{"formula": "Mg2Ti3AlS8", "sg": "R-3m, #166", "case": "neutral sulfur-site vacancy (VS) (next to 1 Al, 1 Mg and 2 Ti), 28-atom supercell, referenced to the pure elements", "xc": "HSE", "remark": "doubtful: it includes the strain energy of another functional's geometry", "defect formation energy [eV]": 4.61}
{"formula": "TiNbRu2", "sg": "P4/mmm, #123", "case": "neutral niobium-site vacancy (VNb), 32-atom supercell, referenced to the pure elements", "xc": "r²SCAN", "defect formation energy [eV]": 1.25}
{"formula": "SnSi6C2Ge5", "sg": "P1", "case": "neutral Si vacancy (site 2 of 6), 28-atom cell, from the pure elements", "xc": "GGA-PBEsol", "remark": "doubtful: a label or description may not fit the structure that was computed", "defect formation energy [eV]": 0.94}
{"formula": "Sn3Ge3Se5Te", "sg": "P1, #1", "case": "neutral tellurium-on-tin antisite (TeSn) (next to 5 Se and 1 Te), 36-atom supercell, referenced to the pure elements", "xc": "optB88-vdW", "remark": "doubtful: it includes the strain energy of another functional's geometry", "defect formation energy [eV]": 1.63}
{"formula": "WPdNi6", "sg": "P4/mmm, #123", "case": "neutral nickel-site vacancy (VNi) (next to 8 Ni and 4 Pd), 32-atom supercell, referenced to the pure elements", "xc": "r²SCAN", "remark": "doubtful: the reference from which the result counts may be unsound", "defect formation energy [eV]": 1.24}
{"formula": "Au3In4Sb2", "sg": "P3m1, #156", "case": "neutral gold-site vacancy (VAu) (next to 7 In and 1 Sb), 36-atom supercell, referenced to the pure elements", "xc": "r²SCAN", "defect formation energy [eV]": 0.91}
{"formula": "SrCaAgBi", "sg": "F-43m", "case": "neutral Bi-on-Sr antisite, 32-atom cell, from the pure elements", "xc": "r²SCAN", "defect formation energy [eV]": 2.65}
{"formula": "In6Ga2N5As3", "sg": "P3m1, #156", "case": "neutral oxygen interstitial (O_i), 48-atom supercell, referenced to the pure elements", "xc": "r2SCAN+D3(BJ)", "remark": "doubtful: it includes the strain energy of another functional's geometry", "defect formation energy [eV]": -2.39}
{"formula": "LaAg8Zn4", "sg": "C2/m, #12", "case": "neutral carbon interstitial (C_i), 26-atom supercell, referenced to the pure elements", "xc": "SevenNet-0 (machine-learned potential)", "defect formation energy [eV]": 2.48}
{"formula": "ordered W0.5Mo0.5Se0.5Te1.5", "case": "neutral tungsten-site vacancy (VW) in a sheet, 36-atom supercell, referenced to the pure elements", "xc": "PET-OMat-S (machine-learned potential)", "defect formation energy [eV]": 2.67}
{"formula": "Ta2Ru", "sg": "Cmcm, #63", "case": "neutral ruthenium-on-tantalum antisite (RuTa) (next to 6 Ru and 8 Ta), Ru-rich environment, 36 atoms per supercell", "xc": "MACE-MPA-0 (machine-learned potential)", "defect formation energy [eV]": 0.55}
{"formula": "LiTi3O6", "sg": "R3, #146", "case": "neutral titanium-site vacancy (VTi) (site 3 of 3), 40-atom supercell, referenced to the pure elements", "xc": "DFT-LDA", "remark": "doubtful: it includes the strain energy of another functional's geometry", "defect formation energy [eV]": 3.89}
{"formula": "WRu3Si2", "sg": "P4/mmm", "case": "neutral W vacancy, 24-atom cell, from the pure elements", "xc": "PET-OMAD-S (machine-learned potential)", "defect formation energy [eV]": 3.20}
{"formula": "SrLaO", "sg": "P-1, #2", "case": "neutral lanthanum-site vacancy (VLa) (site 1 of 2), 36-atom supercell, referenced to the pure elements", "xc": "HSE", "remark": "doubtful: it includes the strain energy of another functional's geometry", "defect formation energy [eV]": 2.34}
{"formula": "Sc4PdZnAl2", "sg": "R-3m, #166", "case": "neutral zinc-on-scandium antisite (ZnSc) (next to 4 Al, 1 Pd and 3 Zn), 32-atom supercell, referenced to the pure elements", "xc": "r²SCAN", "defect formation energy [eV]": 0.93}
{"formula": "Sn6Ge3Si", "sg": "Cm", "case": "neutral Sn vacancy (site 3 of 6), 30-atom cell, from the pure elements", "xc": "GGA-PBEsol", "defect formation energy [eV]": 1.12}